| Compound | Case | Functional | Remark | Result |
|---|---|---|---|---|
| MoOCl<sub>4</sub> on Si(100)-(2×1) with each dimer atom capped by a single H | coverage 0.85 per nm², intact | r2SCAN+rVV10 | partly dissociated, with a bond stretched by over 18%; at best metastable, as a reacted form is lower in r2SCAN+rVV10; a bond of the surface opens | shortest Cl-Si bond length between adsorbate and surface 2.15 angstrom; shortest O-Si bond length between adsorbate and surface 1.67 angstrom; largest-magnitude change in Mo-Cl bond length on adsorption (signed) 0.447 angstrom; largest-magnitude change in Mo-O bond length on adsorption (signed) 0.244 angstrom |
| single Cl atom bound to the Si-terminated tetragonal MoSi<sub>2</sub>(112) slab already carrying 9.7 N adatoms per nm² | 1.24 nm² cell | rev-vdW-DF2 | the surface itself rearranges; the layer has a lower arrangement that the search missed; may include a further rebuilding of the surface | minimum adsorbate–surface Cl–Si distance 2.06 angstrom |
| Ni(tmeda)Cl2 adsorbed on Si-terminated NiSi2(111) | tmeda: tetramethylethylenediamine | rev-vdW-DF2 | some starts fell apart, so it may be short-lived | minimum adsorbate–surface Cl–Si distance 2.29 angstrom; largest Ni-N bond length inside the adsorbate 2.06 angstrom; largest C-N bond length inside the adsorbate 1.49 angstrom; C–C bond length in the adsorbate 1.51 angstrom; largest Ni-Cl bond length inside the adsorbate 2.30 angstrom |
| adsorbed HCl on a bare β-Si<sub>3</sub>N<sub>4</sub> (0001) surface | coverage 0.67 per nm², intact | r2SCAN+rVV10 | the surface is metastable, as it has a lower form; at best metastable, as a reacted form is lower in r2SCAN+rVV10 | shortest Cl-Si bond length between adsorbate and surface 2.35 angstrom; largest-magnitude change in Cl-H bond length on adsorption (signed) 0.019 angstrom |
| atomic Cl adsorbed on Si0.5Ge0.5(100)-(2×1), with one Cl on each dimer atom | coverage 0.82 per nm² | r2SCAN+rVV10 | distant slab atoms move, so it may depend on the cell's size; one random arrangement of the alloy; a bond of the surface opens | shortest Cl-Si bond length between adsorbate and surface 2.06 angstrom |
| Cl_ads on C54-TiSi<sub>2</sub>(111) with Si termination and a preadsorbed Si areal density of 8.8 nm⁻² | 1.36 nm² cell | rev-vdW-DF2 | - | minimum adsorbate–surface Cl–Si distance 2.09 angstrom |